Computed values

polar orthorhombic (Pca21) Hf0.5Zr0.5O2 with Mo on 12.5% of the cation sites and compensating vacancies on 6.25% of the cation sites, stress-free, one quasi-random Zr14Hf12Mo4O64 cell, lowest unconstrained path found for polarization reversal in 32 formula units
functional: HSE06 on r²SCAN+rVV10 geometries
calculated band gap (at the transition state): 3.16 eV